| crystal | symmetry | functional | average volume per atom [A^3/atom] |
|---|---|---|---|
| AlAs3Ga3P | Pmm2, orthorhombic | PET-OMat-S (machine-learned potential) | 23.0 |
| Ca2FH3 | Pmc21, orthorhombic | SevenNet-l3i5+D3(BJ) (machine-learned potential) | 12.0 |
| Mo3S6Te2Zr | Imm2, orthorhombic | r²SCAN+D3(BJ) | 20.8 |
| La8Pd2Se2SO3 | C2/m | MACE-MPA-0 (machine-learned potential) | 23.4 |
| C3Ca2 | Pnnm, orthorhombic | Hartree-Fock | 18.6 |
| S3SbSc4Te | Cm, monoclinic | DFT (PBEsol) | 21.9 |
| AsCaMg2P | Cmmm, orthorhombic | MACE-MPA-0 (machine-learned potential) | 22.8 |
| AlMoNbV | Ama2, orthorhombic | PET-OMAD-S (machine-learned potential) | 15.2 |
| In2Ga2S5Se | C2 | HSE06 hybrid DFT | 20.7 |
| Fe5Mn | P6/mmm, hexagonal | PET-OMat-S (machine-learned potential) | 10.8 |
| Mo3N4Ta2W | P4mm, tetragonal | DFT (PBEsol) | 11.3 |
| O4Sr2Zr | Pbam, orthorhombic | r²SCAN+rVV10 | 14.8 |
| Pb4Se4SnTe | Cm, monoclinic | r2SCAN meta-GGA | 30.0 |
| OSr2Te | Cmcm, orthorhombic | HSE06 hybrid DFT | 28.5 |
| ordered Mg0.5Cd0.5S | Pmc21, orthorhombic | r²SCAN+D3(BJ)-ATM | 23.7 |
| LaAlTa2O8 | P2 | SevenNet-l3i5+D3(BJ) (machine-learned potential) | 12.2 |